Computed values

* Cs$_{2}$F$_{4}$KTl (Cm, No. 8): r2SCAN-L ΔH$_{f}$ -2.5 eV atom⁻¹
* ordered PbS$_{0.25}$Se$_{0.5}$Te$_{0.25}$ (P2/m, No. 10): r2SCAN ΔH$_{f}$ -0.6 eV atom⁻¹